First-principles data

Crystal, Case, Theory, Remark, Computed E_g(Γ) before the molecule arrives [eV], Computed supercell band gap at Γ with the unreacted molecule nearby [eV], Computed HOMO–LUMO gap of the transition-state cell at Γ [eV], Computed Γ–Γ gap of the periodic cell in the product configuration [eV]
GeSe2 glass, "reaction Se-Se + HCl → Se-Cl + H-Se of one molecule with one Se-Se bond, one 2.35 Å bond taken as representative, with the attacked Se bonded to 1 Se and 1 Ge and the leaving Se bonded to 1 Se and 1 Ge at an angle of 99° to the bond", r2SCAN+rVV10, a learned potential made the glass, 1.04, 1.04, 0.99, 1.13